crystal	space group	functional	result
NbYSrBaO6	#216	r²SCAN	volume 14.8 Å³/atom
MgCrAs	Amm2	r²SCAN	net magnetic moment 0.00 μB/atom